With DFT (r2SCAN), we obtain for F occupying the oxygen site in a-InGaZnO$_{4}$ (O site with d(O–Ga) = 1.86 Å, d(O–Zn) = 1.97 Å, d(O–In) = 2.21 Å in the defect-free cell) (remark: a learned potential made the glass; not checked against measurements; one site in one model; includes a lasting rearrangement of the glass) a Fermi level, counted upwards from the conduction band minimum, at which the ion takes two electrons and parts into a neutral O vacancy and a distant ion (charge +1) of 0.74 eV.